DFT results

Task: estimate the SevenNet-l3i5 (machine-learned potential) result for NiPt5VHfSi8 (space group Pm).
Answer: v_t (polycrystal) 1.942 km s⁻¹ and θ_D from elastic constants 264.5 K

Task: estimate the SevenNet-0 (machine-learned potential) result for Al4BAs5 (space group Imm2).
Answer: v_t (polycrystal) 2.953 km s⁻¹ and θ_D from elastic constants 353.4 K